Simulation summary

* CrTaC2 (110) [P4/mmm, no. 123], film thickness 6.5 Å: HISS electronic DOS in a window of about ±0.2 eV centered on the Fermi energy 0.175 states/eV per atom, spin polarisation in the vicinity of the Fermi level 47.17 %, largest atomic spin magnetic moment 2.612 Bohr magnetons
* Au4Si [I-42m], (110) surface, 8.0 Å film: DFT-PBEsol electronic DOS in a window of about ±0.2 eV centered on the Fermi energy 0.205 states/eV per atom